Computed values

* bare C54-TiSi2(001), surface Ti atom (bonded to 8 Si, and to C of the adsorbate; 0.1 Å below the adsorbate-free surface's top heavy atom; one of 2 alike) beside reacted CF2 (split into CF (on Si and Ti) and F (on Ti)), coverage 0.64 per nm²: PBEsol ΔSCF on r²SCAN+rVV10 geometries (remark: its lab check passed, but had no case like this; the thin slab distorts; the surface is metastable, as it has a lower form; other products may be lower) Ti 2p3/2 relative binding energy (substrate line set to zero) 0.40 eV